DFT results

Calculations on CoGaNbS$_4$ in Pnnm, orthorhombic with r2SCAN+rVV10 yield a magnetic moment of 0.00 μB/atom.